Computed values

baddeleyite (ZrO2), N–C defect pair (NO–CO), charge 0, spin 1/2, on the O site with 4 Zr at a mean 2.21 Å and the O site with 3 Zr at a mean 2.09 Å, about C1 symmetry, nucleus: Zr with 6 O at 2.08 to 2.21 Å and 1 C at 2.46 Å, 3.04 Å from the atom with the most spin; r²SCAN on HSE06 geometries (remark: this charge is never the stable one; the isotropic part is numerically unsure by about 3 MHz; the isotropic part lacks core polarization; in a test radical the isotropic part was over 25% off the all-electron value); ⁹¹Zr isotropic hyperfine coupling constant: -57.2 MHz